Relaxed structures from a DFT study of the ligand transfer F* + Zn(acac)2 → acac* + ZnF(acac), which hands acac to a top Li atom (originally bonded to 5 F) on LiF(100)

They can include metastable forms and reference structures, such as a clean host or a free molecule. Learned potentials proposed many of the starting structures, and made any amorphous part.

A slab (C10F75H14Li75O4Zn), relaxed in r2SCAN+rVV10 with the first 60 atoms held:
179
Lattice="11.5842 0 0 -5.4514 10.2214 0 0 0 27.5" pbc="T T F"
F 0 0 6
F 2.726 0.682 6
F 5.452 1.363 6
F 8.177 2.044 6
F -0.681 2.726 6
F 2.045 3.407 6
F 4.77 4.088 6
F 7.496 4.77 6
F -1.363 5.451 6
F 1.363 6.133 6
F 4.089 6.814 6
F 6.814 7.496 6
F -2.044 8.177 6
F 0.682 8.859 6
F 3.407 9.54 6
Li 7.155 0.34 6.057
Li 9.881 1.022 6.057
Li 1.022 1.703 6.057
Li 3.748 2.385 6.057
Li 6.473 3.066 6.057
Li 9.199 3.748 6.058
Li 0.341 4.429 6.057
Li 3.066 5.111 6.057
Li 5.792 5.792 6.057
Li -3.066 6.473 6.057
Li -0.341 7.155 6.058
Li 2.385 7.836 6.057
Li 5.111 8.518 6.057
Li -3.748 9.199 6.057
Li -1.022 9.881 6.058
Li 0 0 7.998
F 7.155 0.341 8.009
Li 2.725 0.681 7.998
F 9.881 1.022 8.008
Li 5.451 1.363 7.999
F 1.023 1.704 8.008
Li 8.177 2.044 7.998
F 3.748 2.385 8.009
Li -0.682 2.725 7.998
F 6.474 3.067 8.008
Li 2.044 3.407 7.998
F 9.2 3.748 8.008
Li 4.77 4.088 7.998
F 0.341 4.429 8.008
Li 7.495 4.77 7.998
F 3.067 5.111 8.009
Li -1.363 5.451 7.998
F 5.793 5.792 8.008
Li 1.363 6.133 7.998
F -3.066 6.474 8.008
Li 4.088 6.814 7.998
F -0.34 7.155 8.008
Li 6.814 7.495 7.998
F 2.385 7.837 8.009
Li -2.045 8.177 7.998
F 5.111 8.518 8.008
Li 0.681 8.858 7.998
F -3.747 9.199 8.008
Li 3.407 9.54 7.998
F -1.022 9.881 8.008
F 0 -0.001 9.989
Li 7.154 0.342 10.002
F 2.728 0.682 9.996
Li 9.878 1.023 9.994
F 5.452 1.363 10.004
Li 1.024 1.703 9.992
F 8.175 2.043 9.998
Li 3.75 2.384 10.001
F -0.683 2.727 9.989
Li 6.474 3.062 10.001
F 2.046 3.407 9.993
Li 9.199 3.744 9.993
F 4.772 4.085 9.997
Li 0.339 4.43 9.989
F 7.495 4.766 9.994
Li 3.07 5.109 9.99
F -1.364 5.452 9.988
Li 5.792 5.789 9.99
F 1.362 6.133 9.987
Li -3.065 6.474 9.988
F 4.089 6.815 9.986
Li -0.34 7.158 9.992
F 6.816 7.495 9.986
Li 2.381 7.838 9.991
F -2.042 8.18 9.993
Li 5.113 8.519 9.988
F 0.68 8.863 9.998
Li -3.748 9.201 9.992
F 3.405 9.541 9.995
Li -1.021 9.883 10.002
Li 0.002 0.004 11.98
F 7.151 0.343 12.008
Li 2.735 0.686 12.001
F 9.886 1.019 11.975
Li 5.452 1.363 12.004
F 1.014 1.707 11.97
Li 8.167 2.038 12.007
F 3.751 2.383 11.999
Li -0.684 2.723 11.982
F 6.474 3.061 12.004
Li 2.046 3.406 11.981
F 9.206 3.753 11.976
Li 4.777 4.067 12.001
F 0.335 4.435 11.97
Li 7.496 4.765 11.981
F 3.063 5.118 11.965
Li -1.365 5.45 11.978
F 5.794 5.8 11.969
Li 1.362 6.132 11.972
F -3.065 6.473 11.967
Li 4.089 6.816 11.97
F -0.34 7.147 11.972
Li 6.819 7.496 11.976
F 2.388 7.831 11.972
Li -2.042 8.182 11.983
F 5.116 8.513 11.968
Li 0.677 8.88 12.007
F -3.754 9.192 11.974
Li 3.403 9.544 11.985
F -1.021 9.885 12.003
F 2.698 0.68 13.942
Li 9.888 1.03 13.933
Li 1.017 1.698 13.924
Li 9.206 3.737 13.931
F 4.766 4.108 13.948
Li 0.337 4.426 13.911
Li 3.078 5.123 13.893
Li 5.775 5.797 13.9
Li -3.067 6.474 13.901
Li -0.325 7.148 13.907
Li 2.377 7.822 13.906
Li 5.122 8.515 13.899
Li -3.754 9.212 13.923
Li 7.25 0.302 14.048
F 8.201 2.047 13.957
Li 3.644 2.426 14.027
F -0.674 2.727 13.996
Li 6.545 3.145 14.028
F 2.017 3.436 13.962
F 7.511 4.807 13.969
F -1.354 5.45 14.014
F 1.368 6.13 14.001
F 4.087 6.817 13.992
F 6.809 7.496 14.008
F -2.06 8.142 13.967
F 0.684 8.84 13.962
F 3.437 9.513 13.978
Li -1.097 9.808 14.027
F 6.127 10.218 13.99
F 5.446 1.367 14.092
Zn 5.426 1.383 16.13
O 7.101 0.33 16.334
O 3.736 2.432 16.294
O 6.478 3.083 16.288
H 3.715 8.932 16.298
O -1.082 9.897 16.267
H 2.022 4.963 16.393
H 6.89 6.11 16.424
H -1.45 6.838 16.507
H -2.682 8.098 16.738
H 1.516 3.321 16.838
C 3.635 3.601 16.794
C 6.05 4.169 16.798
C -0.671 8.82 16.803
H 8.073 4.858 16.857
C 1.738 9.402 16.885
C 2.238 4.108 17.041
C 4.711 4.44 17.103
C 7.076 5.241 17.063
C -1.702 7.751 17.054
C 0.66 8.557 17.16
C 3.132 8.959 17.222
H 4.483 5.407 17.534
H 0.872 7.604 17.628
H 3.16 7.983 17.703
H 3.598 9.706 17.868
H 2.135 4.452 18.072
H 7.014 5.584 18.097
H -1.727 7.491 18.115

A slab (C10F75H14Li75O4Zn), relaxed in r2SCAN+rVV10 with the first 60 atoms held:
179
Lattice="11.5842 0 0 -5.4514 10.2214 0 0 0 27.5" pbc="T T F"
F 0 0 6
F 2.726 0.682 6
F 5.452 1.363 6
F 8.177 2.044 6
F -0.681 2.726 6
F 2.045 3.407 6
F 4.77 4.088 6
F 7.496 4.77 6
F -1.363 5.451 6
F 1.363 6.133 6
F 4.089 6.814 6
F 6.814 7.496 6
F -2.044 8.177 6
F 0.682 8.859 6
F 3.407 9.54 6
Li 7.155 0.34 6.057
Li 9.881 1.022 6.057
Li 1.022 1.703 6.057
Li 3.748 2.385 6.057
Li 6.473 3.066 6.057
Li 9.199 3.748 6.058
Li 0.341 4.429 6.057
Li 3.066 5.111 6.057
Li 5.792 5.792 6.057
Li -3.066 6.473 6.057
Li -0.341 7.155 6.058
Li 2.385 7.836 6.057
Li 5.111 8.518 6.057
Li -3.748 9.199 6.057
Li -1.022 9.881 6.058
Li 0 0 7.998
F 7.155 0.341 8.009
Li 2.725 0.681 7.998
F 9.881 1.022 8.008
Li 5.451 1.363 7.999
F 1.023 1.704 8.008
Li 8.177 2.044 7.998
F 3.748 2.385 8.009
Li -0.682 2.725 7.998
F 6.474 3.067 8.008
Li 2.044 3.407 7.998
F 9.2 3.748 8.008
Li 4.77 4.088 7.998
F 0.341 4.429 8.008
Li 7.495 4.77 7.998
F 3.067 5.111 8.009
Li -1.363 5.451 7.998
F 5.793 5.792 8.008
Li 1.363 6.133 7.998
F -3.066 6.474 8.008
Li 4.088 6.814 7.998
F -0.34 7.155 8.008
Li 6.814 7.495 7.998
F 2.385 7.837 8.009
Li -2.045 8.177 7.998
F 5.111 8.518 8.008
Li 0.681 8.858 7.998
F -3.747 9.199 8.008
Li 3.407 9.54 7.998
F -1.022 9.881 8.008
F 0.002 0 9.987
Li 7.153 0.342 9.993
F 2.729 0.686 9.994
Li 9.881 1.021 9.987
F 5.451 1.366 9.999
Li 1.026 1.707 9.993
F 8.175 2.046 9.994
Li 3.75 2.388 10.004
F -0.68 2.725 9.988
Li 6.47 3.068 10.002
F 2.049 3.408 9.999
Li 9.196 3.749 9.991
F 4.77 4.088 10.005
Li 0.346 4.427 9.992
F 7.491 4.769 9.997
Li 3.069 5.108 10.004
F -1.362 5.451 9.987
Li 5.789 5.788 10.002
F 1.365 6.131 9.995
Li -3.069 6.471 9.99
F 4.088 6.81 9.998
Li -0.34 7.156 9.988
F 6.812 7.492 9.993
Li 2.387 7.835 9.994
F -2.045 8.178 9.987
Li 5.108 8.514 9.992
F 0.681 8.859 9.99
Li -3.747 9.2 9.987
F 3.408 9.539 9.989
Li -1.02 9.885 9.993
F 7.162 0.337 11.973
Li 2.732 0.689 11.983
F 9.888 1.02 11.966
Li 5.451 1.378 12.007
F 1.018 1.701 11.975
Li 8.174 2.045 11.98
F 3.752 2.388 12.009
Li -0.681 2.725 11.97
F 6.471 3.068 12.006
Li 2.066 3.411 12.013
F 9.206 3.748 11.968
Li 4.77 4.087 12.013
F 0.335 4.429 11.972
Li 7.475 4.763 12.004
F 3.069 5.107 12.008
Li -1.363 5.451 11.968
F 5.788 5.788 12.002
Li 1.368 6.13 11.984
F -3.059 6.478 11.968
Li 4.088 6.799 12.003
F -0.348 7.158 11.967
Li 6.809 7.489 11.976
F 2.378 7.839 11.974
Li -2.045 8.182 11.97
F 5.112 8.525 11.973
Li 0.684 8.863 11.978
F -3.747 9.2 11.961
Li 3.406 9.537 11.979
F -1.025 9.874 11.977
Li -5.451 10.219 11.972
Li 7.152 0.33 13.928
Li 9.89 1.011 13.897
Li 1.003 1.713 13.913
Li 9.21 3.765 13.905
Li 0.329 4.415 13.906
Li -3.052 6.462 13.897
Li -0.349 7.165 13.895
Li 2.389 7.845 13.927
Li 5.096 8.519 13.924
Li -3.755 9.193 13.884
Li -1.005 9.877 13.929
F 11.579 0.002 14
F 2.701 0.646 13.977
F 5.465 1.341 13.958
F 8.218 2.03 13.975
F -0.688 2.726 13.994
Li 6.563 2.997 14.047
F 2.023 3.401 13.974
F 7.518 4.777 13.958
F -1.358 5.454 13.991
Li 5.827 5.895 14.032
F 1.323 6.147 13.979
F 4.077 6.837 13.953
F 6.839 7.526 13.96
F -2.043 8.172 14.009
F 0.681 8.852 13.99
F 3.406 9.546 13.991
Li 3.716 2.284 14.059
F 4.776 4.09 14.101
Li 2.983 5.178 14.054
Zn 4.796 4.099 16.136
H 2.284 0.233 16.282
H 9.004 2.171 16.264
O 3.803 2.363 16.292
O 6.513 3.122 16.339
O 3.066 5.071 16.328
O 5.789 5.841 16.264
H 0.629 6.069 16.283
H -3.317 7.633 16.43
C 6.933 5.992 16.799
H 6.593 8.104 16.788
C 2.685 2.217 16.888
C 7.568 3.595 16.882
C 2.026 4.607 16.902
C 7.389 7.407 17.042
C 2.307 0.801 17.215
C 8.632 2.586 17.204
C 1.815 3.26 17.224
C 7.796 4.946 17.157
C 0.961 5.615 17.22
H 8.736 5.214 17.622
H 1.346 0.723 17.718
H 0.893 3.003 17.728
H 0.109 5.179 17.738
H 3.089 0.358 17.836
H 8.188 1.76 17.761
H 9.462 3.014 17.764
H 1.394 6.416 17.823
H -3.901 7.54 18.085

A slab (C10F75H14Li75O4Zn), relaxed in r2SCAN+rVV10 with the first 60 atoms held:
179
Lattice="11.5842 0 0 -5.4514 10.2214 0 0 0 27.5" pbc="T T F"
F 0 0 6
F 2.726 0.682 6
F 5.452 1.363 6
F 8.177 2.044 6
F -0.681 2.726 6
F 2.045 3.407 6
F 4.77 4.088 6
F 7.496 4.77 6
F -1.363 5.451 6
F 1.363 6.133 6
F 4.089 6.814 6
F 6.814 7.496 6
F -2.044 8.177 6
F 0.682 8.859 6
F 3.407 9.54 6
Li 7.155 0.34 6.057
Li 9.881 1.022 6.057
Li 1.022 1.703 6.057
Li 3.748 2.385 6.057
Li 6.473 3.066 6.057
Li 9.199 3.748 6.057
Li 0.341 4.429 6.057
Li 3.066 5.111 6.057
Li 5.792 5.792 6.057
Li -3.066 6.473 6.057
Li -0.341 7.155 6.058
Li 2.385 7.836 6.057
Li 5.111 8.518 6.057
Li -3.748 9.199 6.057
Li -1.022 9.881 6.057
Li 0 0 7.998
F 7.155 0.341 8.009
Li 2.725 0.681 7.998
F 9.881 1.022 8.008
Li 5.451 1.363 7.999
F 1.023 1.704 8.008
Li 8.177 2.044 7.998
F 3.748 2.385 8.009
Li -0.682 2.725 7.998
F 6.474 3.067 8.008
Li 2.044 3.407 7.998
F 9.2 3.748 8.008
Li 4.77 4.088 7.998
F 0.341 4.429 8.008
Li 7.495 4.77 7.998
F 3.067 5.111 8.009
Li -1.363 5.451 7.998
F 5.793 5.792 8.008
Li 1.363 6.133 7.998
F -3.066 6.474 8.008
Li 4.088 6.814 7.998
F -0.34 7.155 8.008
Li 6.814 7.495 7.998
F 2.385 7.837 8.009
Li -2.045 8.177 7.998
F 5.111 8.518 8.008
Li 0.681 8.858 7.998
F -3.747 9.199 8.008
Li 3.407 9.54 7.998
F -1.022 9.881 8.008
Li 7.158 0.338 10.005
F 2.725 0.68 9.992
Li 9.883 1.019 10.003
F 5.456 1.359 9.997
Li 1.019 1.696 9.997
F 8.18 2.037 10.001
Li 3.747 2.382 9.991
F -0.683 2.72 9.996
Li 6.477 3.062 9.992
F 2.041 3.406 9.987
Li 9.199 3.744 9.993
F 4.769 4.088 9.986
Li 0.341 4.429 9.987
F 7.496 4.77 9.986
Li 3.067 5.112 9.99
F -1.361 5.453 9.986
Li 5.791 5.794 9.988
F 1.366 6.139 9.991
Li -3.067 6.477 9.989
F 4.087 6.819 9.996
Li -0.339 7.16 9.993
F 6.81 7.499 9.996
Li 2.387 7.841 9.996
F -2.044 8.179 9.991
Li 5.11 8.522 10.005
F 0.686 8.861 9.999
Li -3.753 9.202 9.997
F 3.408 9.541 10.004
Li -1.021 9.881 9.996
F 6.128 10.219 10.001
F 7.168 0.327 12.017
Li 2.721 0.679 11.984
F 9.88 1.008 12.018
Li 5.463 1.357 11.991
F 1.024 1.703 11.981
Li 8.182 2.022 12.009
F 3.743 2.389 11.964
Li -0.684 2.719 11.983
F 6.469 3.071 11.966
Li 2.038 3.403 11.972
F 9.202 3.758 11.962
Li 4.769 4.085 11.967
F 0.344 4.438 11.959
Li 7.498 4.769 11.964
F 3.062 5.102 11.965
Li -1.361 5.454 11.97
F 5.794 5.787 11.964
Li 1.362 6.135 11.973
F -3.063 6.474 11.965
Li 4.095 6.826 11.994
F -0.34 7.155 11.973
Li 6.802 7.51 11.99
F 2.392 7.848 11.997
Li -2.045 8.181 11.981
F 5.094 8.52 12.014
Li 0.689 8.871 12.005
F -3.748 9.2 11.98
Li 3.419 9.551 11.999
F -1.024 9.882 11.978
Li 6.11 10.208 12.032
Li 1.026 1.699 13.937
F 8.183 2.076 13.941
Li 3.74 2.389 13.894
Li 6.488 3.076 13.905
Li 9.185 3.764 13.895
Li 0.345 4.443 13.888
Li 3.064 5.094 13.904
Li 5.797 5.777 13.881
Li -3.053 6.472 13.899
F 4.069 6.761 13.949
Li -0.351 7.161 13.925
Li 2.359 7.783 13.919
Li -3.75 9.206 13.929
Li -1.025 9.874 13.925
F 0.012 -0.001 14.003
F 2.731 0.686 13.994
F 5.423 1.387 13.964
F -0.659 2.778 13.951
F 2.046 3.41 13.986
F 4.774 4.083 14.001
F 7.494 4.779 13.977
F -1.368 5.458 13.987
F 1.354 6.12 13.985
F 6.843 7.476 13.971
F -2.047 8.177 13.989
F 0.672 8.835 13.98
Li 7.086 0.374 14.096
Li 9.946 1.116 14.067
Li 5.16 8.44 14.155
F 3.39 9.513 14.241
H 6.686 6.598 16.132
O 7.201 0.472 16.21
H 5.277 5.535 16.174
O 4.776 8.278 16.232
O 9.964 1.251 16.286
H 5.002 1.777 16.314
H -0.48 3.531 16.304
Zn 3.514 9.777 16.371
C 7.06 1.598 16.791
C 9.458 2.3 16.813
C 5.867 6.249 16.759
C 8.1 2.491 17.093
C 4.984 7.402 17.141
C 5.655 1.963 17.168
C -1.146 3.384 17.154
H -1.627 4.323 17.422
H 5.56 2.995 17.5
H 7.824 3.423 17.566
H 6.254 5.726 17.632
H 5.332 1.295 17.971
H -0.528 3.044 17.99
O 3.109 9.382 18.28
C 4.445 7.428 18.429
C 3.559 8.396 18.931
H 4.729 6.623 19.093
H 1.991 8.203 20.355
C 3.08 8.283 20.353
H 3.508 7.431 20.877
H 3.332 9.203 20.884

A slab (C5F74H7Li75O2), relaxed in r2SCAN+rVV10 with the first 60 atoms held:
163
Lattice="11.5842 0 0 -5.4514 10.2214 0 0 0 27.5" pbc="T T F"
F 0 0 6
F 2.726 0.682 6
F 5.452 1.363 6
F 8.177 2.044 6
F -0.681 2.726 6
F 2.045 3.407 6
F 4.77 4.088 6
F 7.496 4.77 6
F -1.363 5.451 6
F 1.363 6.133 6
F 4.089 6.814 6
F 6.814 7.496 6
F -2.044 8.177 6
F 0.682 8.859 6
F 3.407 9.54 6
Li 7.155 0.34 6.057
Li 9.881 1.022 6.057
Li 1.022 1.703 6.057
Li 3.748 2.385 6.057
Li 6.473 3.066 6.057
Li 9.199 3.748 6.058
Li 0.341 4.429 6.057
Li 3.066 5.111 6.057
Li 5.792 5.792 6.057
Li -3.066 6.473 6.057
Li -0.341 7.155 6.058
Li 2.385 7.836 6.057
Li 5.111 8.518 6.057
Li -3.748 9.199 6.057
Li -1.022 9.881 6.058
Li 0 0 7.998
F 7.155 0.341 8.009
Li 2.725 0.681 7.998
F 9.881 1.022 8.008
Li 5.451 1.363 7.999
F 1.023 1.704 8.008
Li 8.177 2.044 7.998
F 3.748 2.385 8.009
Li -0.682 2.725 7.998
F 6.474 3.067 8.008
Li 2.044 3.407 7.998
F 9.2 3.748 8.008
Li 4.77 4.088 7.998
F 0.341 4.429 8.008
Li 7.495 4.77 7.998
F 3.067 5.111 8.009
Li -1.363 5.451 7.998
F 5.793 5.792 8.008
Li 1.363 6.133 7.998
F -3.066 6.474 8.008
Li 4.088 6.814 7.998
F -0.34 7.155 8.008
Li 6.814 7.495 7.998
F 2.385 7.837 8.009
Li -2.045 8.177 7.998
F 5.111 8.518 8.008
Li 0.681 8.858 7.998
F -3.747 9.199 8.008
Li 3.407 9.54 7.998
F -1.022 9.881 8.008
F 11.581 0.002 9.993
Li 7.155 0.342 9.996
F 2.724 0.681 9.991
Li 9.883 1.021 9.997
F 5.452 1.359 9.989
Li 1.026 1.708 10.001
F 8.184 2.04 9.988
Li 3.743 2.387 9.999
F -0.677 2.734 10.002
Li 6.474 3.067 9.994
F 2.038 3.415 9.996
Li 9.198 3.747 9.996
F 4.767 4.091 9.992
Li 0.339 4.416 9.987
F 7.5 4.772 9.989
Li 3.079 5.103 9.991
F -1.352 5.453 10.001
Li 5.789 5.796 9.998
F 1.358 6.136 9.968
Li -3.069 6.471 9.995
F 4.079 6.817 9.997
Li -0.348 7.16 9.986
F 6.814 7.498 9.99
Li 2.396 7.844 9.988
F -2.037 8.173 9.998
Li 5.109 8.513 10.002
F 0.685 8.849 10.001
Li -3.752 9.202 9.994
F 3.402 9.532 10.002
Li -1.021 9.885 9.996
Li 1.387 6.118 11.84
Li 11.582 0.002 11.99
F 7.161 0.333 11.976
Li 2.722 0.695 11.988
F 9.881 1.022 11.982
Li 5.45 1.375 11.984
F 1.015 1.709 11.981
Li 8.18 2.043 11.983
F 3.742 2.38 11.968
Li -0.675 2.727 12.001
F 6.491 3.056 11.953
Li 2.063 3.437 12.035
F 9.209 3.746 11.974
Li 4.746 4.103 11.991
F 0.36 4.47 12.032
Li 7.484 4.766 11.985
F 3.028 5.134 11.979
Li -1.359 5.444 12.003
F 5.794 5.8 11.967
F -3.06 6.476 11.97
Li 4.072 6.784 12.035
F -0.301 7.131 12.019
Li 6.801 7.493 11.988
F 2.359 7.801 12.033
Li -2.054 8.183 11.983
F 5.103 8.521 11.98
Li 0.689 8.859 12.003
F -3.752 9.202 11.972
Li 3.41 9.535 12.001
F -1.021 9.875 11.971
Li 7.151 0.362 13.924
Li 9.882 1.022 13.937
Li 1.035 1.694 13.936
Li 6.467 3.071 13.916
Li 9.179 3.742 13.923
F 4.82 4.06 13.881
Li -3.098 6.467 13.907
Li -0.401 7.191 13.946
Li 5.125 8.51 13.936
Li -3.751 9.202 13.923
Li -1.031 9.913 13.908
F 2.728 0.679 13.983
F 5.453 1.356 13.978
F 8.174 2.046 13.982
Li 3.755 2.417 13.951
F -0.693 2.718 14.006
F 2.023 3.395 13.985
Li 0.323 4.358 14.019
F 7.504 4.772 13.977
F -1.373 5.442 13.979
Li 5.768 5.769 13.952
F 4.092 6.839 13.987
F 6.818 7.495 13.984
Li 2.44 7.887 14.019
F -2.055 8.184 13.97
F 0.685 8.872 13.98
F 3.411 9.554 14.006
F -5.448 10.22 13.989
Li 3.162 5.054 14.357
O 1.315 6.164 14.869
H -1.073 6.554 16.04
H -0.185 8.082 16.029
C 1.056 6.336 16.135
O 3.622 4.788 16.172
C -0.216 7.081 16.466
C 3.04 5.18 17.196
C 1.817 5.911 17.212
H -0.369 7.179 17.537
H 1.427 6.165 18.188
C 3.686 4.869 18.529
H 3.947 3.811 18.558
H 4.621 5.429 18.601
H 3.058 5.119 19.382

A slab (C10F75H14Li75O4Zn), relaxed in r2SCAN+rVV10 with the first 60 atoms held:
179
Lattice="11.5842 0 0 -5.4514 10.2214 0 0 0 27.5" pbc="T T F"
F 0 0 6
F 2.726 0.682 6
F 5.452 1.363 6
F 8.177 2.044 6
F -0.681 2.726 6
F 2.045 3.407 6
F 4.77 4.088 6
F 7.496 4.77 6
F -1.363 5.451 6
F 1.363 6.133 6
F 4.089 6.814 6
F 6.814 7.496 6
F -2.044 8.177 6
F 0.682 8.859 6
F 3.407 9.54 6
Li 7.155 0.34 6.057
Li 9.881 1.022 6.057
Li 1.022 1.703 6.057
Li 3.748 2.385 6.057
Li 6.473 3.066 6.057
Li 9.199 3.748 6.058
Li 0.341 4.429 6.057
Li 3.066 5.111 6.057
Li 5.792 5.792 6.057
Li -3.066 6.473 6.057
Li -0.341 7.155 6.058
Li 2.385 7.836 6.057
Li 5.111 8.518 6.057
Li -3.748 9.199 6.057
Li -1.022 9.881 6.058
Li 0 0 7.998
F 7.155 0.341 8.009
Li 2.725 0.681 7.998
F 9.881 1.022 8.008
Li 5.451 1.363 7.999
F 1.023 1.704 8.008
Li 8.177 2.044 7.998
F 3.748 2.385 8.009
Li -0.682 2.725 7.998
F 6.474 3.067 8.008
Li 2.044 3.407 7.998
F 9.2 3.748 8.008
Li 4.77 4.088 7.998
F 0.341 4.429 8.008
Li 7.495 4.77 7.998
F 3.067 5.111 8.009
Li -1.363 5.451 7.998
F 5.793 5.792 8.008
Li 1.363 6.133 7.998
F -3.066 6.474 8.008
Li 4.088 6.814 7.998
F -0.34 7.155 8.008
Li 6.814 7.495 7.998
F 2.385 7.837 8.009
Li -2.045 8.177 7.998
F 5.111 8.518 8.008
Li 0.681 8.858 7.998
F -3.747 9.199 8.008
Li 3.407 9.54 7.998
F -1.022 9.881 8.008
Li 7.153 0.342 9.993
F 2.729 0.685 9.994
Li 9.881 1.021 9.987
F 5.452 1.367 9.998
Li 1.026 1.705 9.991
F 8.175 2.046 9.994
Li 3.752 2.387 10.001
F -0.681 2.725 9.987
Li 6.472 3.068 10.003
F 2.049 3.407 9.997
Li 9.195 3.75 9.992
F 4.771 4.088 10.006
Li 0.344 4.428 9.99
F 7.491 4.77 9.999
Li 3.069 5.109 10.003
F -1.364 5.452 9.988
Li 5.79 5.789 10.001
F 1.365 6.132 9.993
Li -3.069 6.471 9.992
F 4.089 6.811 9.997
Li -0.341 7.157 9.988
F 6.812 7.491 9.994
Li 2.387 7.835 9.992
F -2.046 8.178 9.988
Li 5.109 8.514 9.992
F 0.681 8.86 9.989
Li -3.747 9.198 9.987
F 3.408 9.54 9.989
Li -1.02 9.884 9.994
F -5.449 10.22 9.987
F 7.161 0.338 11.974
Li 2.732 0.688 11.981
F 9.888 1.02 11.966
Li 5.453 1.378 12.008
F 1.017 1.698 11.973
Li 8.172 2.046 11.983
F 3.754 2.387 12.007
Li -0.679 2.723 11.967
F 6.471 3.07 12.008
Li 2.068 3.409 12.004
F 9.206 3.749 11.97
Li 4.772 4.087 12.008
F 0.333 4.428 11.964
Li 7.474 4.767 12.01
F 3.069 5.107 12.002
Li -1.365 5.455 11.969
F 5.788 5.789 12.008
Li 1.366 6.133 11.98
F -3.061 6.477 11.976
Li 4.088 6.801 12.003
F -0.348 7.157 11.968
Li 6.809 7.488 11.981
F 2.379 7.841 11.97
Li -2.043 8.179 11.977
F 5.113 8.524 11.974
Li 0.683 8.862 11.98
F -3.747 9.198 11.963
Li 3.405 9.537 11.977
F -1.023 9.874 11.976
Li -5.45 10.218 11.973
Li 7.153 0.333 13.929
Li 9.891 1.011 13.897
Li 1.006 1.712 13.916
Li 9.212 3.763 13.895
Li 0.336 4.414 13.884
Li -3.051 6.465 13.919
F 4.074 6.838 13.949
Li -0.342 7.16 13.909
Li 2.387 7.844 13.924
Li 5.091 8.522 13.925
Li -3.747 9.199 13.88
Li -1.002 9.875 13.929
F 11.582 0.002 13.999
F 2.705 0.649 13.975
F 5.465 1.341 13.959
F 8.219 2.031 13.971
Li 3.717 2.285 14.046
F -0.686 2.727 13.993
F 2.024 3.398 13.956
F 7.517 4.779 13.968
Li 2.976 5.181 14.035
F -1.356 5.447 13.998
Li 5.819 5.892 14.042
F 1.323 6.145 13.96
F 6.835 7.527 13.975
F -2.041 8.174 14.003
F 0.684 8.852 13.992
F 3.407 9.547 13.989
Li 6.562 3.002 14.057
F 4.766 4.09 14.103
Zn 4.746 4.095 16.138
H 8.988 2.246 16.228
H 2.473 0.138 16.333
O 3.81 2.349 16.32
O 6.512 3.165 16.313
O 2.975 5.035 16.28
H -0.058 5.248 16.342
O 5.683 5.846 16.314
H 7.032 8.052 16.325
C 1.921 4.54 16.791
H 1.085 6.509 16.841
C 2.67 2.177 16.87
C 7.546 3.657 16.871
C 6.808 6.024 16.888
C 0.769 5.484 17.02
C 1.748 3.191 17.138
C 2.336 0.756 17.223
C 8.648 2.682 17.17
C 7.72 5.009 17.197
C 7.14 7.449 17.228
H 1.322 0.64 17.601
H 0.808 2.91 17.594
H -3.441 7.565 17.634
H 9.489 3.144 17.684
H 8.643 5.293 17.685
H 8.249 1.862 17.77
H 3.047 0.401 17.973
H 0.387 5.38 18.038
H 6.409 7.82 17.95
